Simulation summary

* rhombohedral Ba3PtPd8 (space group No. 166): PET-OMat-S (machine-learned potential) E_form -0.48 eV atom⁻¹
* orthorhombic CrIr (space group No. 51): PBEsol average volume per atom 12.7 Å³/atom
* orthorhombic BaSrNi2Zn2Si4 (space group No. 21): PET-OMat-S (machine-learned potential) average volume per atom 18.4 Å³/atom
* orthorhombic Ag2SiTeSe2 (space group No. 36): SevenNet-0+D3(BJ) (machine-learned potential) (remark: doubtful: it relaxed to a cell whose proportions differ from the given one's by over 8%) average volume per atom 25.5 Å³/atom
* TiV3 (space group P4/nmm): MN15-L density of states N(E) averaged over approximately E_F ± 0.4 eV 1.525 states/eV per atom
* monoclinic CaCu2Sn2 (space group No. 12): PBEsol density of states N(E) averaged over approximately E_F ± 0.4 eV 0.359 states/eV per atom
* orthorhombic ScCoC2 (space group No. 38): rVV10 (remark: doubtful: it includes the strain energy of another functional's geometry) E_form -0.36 eV atom⁻¹
* Mg2YAg (space group F-43m): RPA@r2SCAN E_form -0.15 eV atom⁻¹
* SnTe2 (space group P-3m1): rev-vdW-DF2 mass density 6.609 g/cm^3, average nearest-neighbor distance ⟨d_NN⟩ 3.070 angstrom, lattice parameter a 4.360 angstrom, c-axis lattice parameter 5.705 angstrom, mean nearest-neighbour (NN) distance of tellurium for a coordination number of 3 3.070 angstrom
* rhombohedral NbMoS4 (space group No. 160), 2:2 superlattice: LDA density of states N(E) averaged over approximately E_F ± 0.4 eV 0.371 states/eV per atom
* tetragonal HfTiGe2O8 (space group No. 82), 1:1 superlattice: r2SCAN (remark: doubtful) harmonic average of the effective mass of holes over crystal directions 1.561 m_e
* MnSeTe, nanosheet, bilayer, parallel stacking, Se over Te: r2SCAN+rVV10 density of states N(E) averaged over approximately E_F ± 0.2 eV 0.382 states/eV per atom, spin polarization around the Fermi energy 77.78 %, largest atomic spin magnetic moment 3.509 μ_B, bilayer binding energy 0.229 J/m²
* ZrSeHI, nanosheet, bilayer, 180° twist, Se on top of I: LDA calculated E_gap 0.18 eV
* orthorhombic TaVNi6 (space group No. 25), 1:1 superlattice: LAK density of states N(E) averaged over approximately E_F ± 0.4 eV 0.719 states/eV per atom
* D022 NbAl3 (space group I4/mmm): LDA (remark: doubtful: it includes the strain energy of another functional's geometry) E_form -0.44 eV atom⁻¹
* huanzalaite (MgWO4): HISS CBM effective mass 2.21 m_e
* tetragonal CaYSeS (space group No. 99), 4:4 superlattice: rMS-RPBEl density of states N(E) averaged over approximately E_F ± 0.4 eV 0.294 states/eV per atom
* monoclinic TiHfCN (space group No. 12): HSE06 (remark: doubtful: it includes the strain energy of another functional's geometry) E_form -1.43 eV atom⁻¹
* orthorhombic Ta2SiGe3 (space group No. 38): r2SCAN average volume per atom 15.7 Å³/atom
* orthorhombic Ir2SnGe (space group No. 57), 2:2 superlattice: PBEsol E_form -0.29 eV atom⁻¹
* K2Na2PoTe (space group P4mm), 1 + 1 superlattice: r2SCAN CBM effective mass 0.22 m_e
* orthorhombic Mo2Pd3Au3 (space group No. 59), 2:2 superlattice: PET-OMat-S (machine-learned potential) average volume per atom 16.1 Å³/atom
* Sc2HfZrN4 (space group P4/mmm), 1 + 1 superlattice: r2SCAN average volume per atom 11.6 Å³/atom
* monoclinic HfZrTi2Ge2 (space group No. 11), 2:2 superlattice: r2SCAN average volume per atom 17.9 Å³/atom